crystal	symmetry	system	method	best-to-worst-axis S²σ ratio at 300 K, at the electron concentration that maximises the best-axis S²σ	complexity factor N_v*K* at a hole doping level of 10²⁰ cm⁻³ and T = 300 K	best-to-worst-axis S²σ ratio at 300 K, at the hole concentration that maximizes the best-axis S²σ
In2GeS	I-42d	temperature: 300, doping: 20	r2SCAN	1.1	4.8	1.3
wurtzite-derived orthorhombic zinc tin nitride	Pna21	temperature: 300, doping: 20	r2SCAN	1.1	1.7	1.1